Calculations on V$_{Si}$[0] in TiWSi (Pnma) (24-atom supercell) with r²SCAN+SOC yield a DOS within ~0.4 eV of E$_{F}$ of 0.495 states/eV per atom.